{"compound": "hydroxylated (-111) face of monoclinic-phase HfO2 bearing 2.3 terminal and 2.3 bridging OH groups per square nanometer", "system": "surface Hf atom (bonded to 6 O, and to Xe of the adsorbate; 1.9 Å below the adsorbate-free surface's top heavy atom) beside reacted XeF2 (split into Xe (on Hf) and 2 × F (on Hf)), surface coverage 0.76 nm⁻²", "method": "r²SCAN+rVV10", "remark": "other products may be lower", "shortest bond length Hf-O [Å]": 1.99, "longest bond length Hf-O [Å]": 2.24, "bond length Hf-Xe (to the adsorbate) [Å]": 3.50}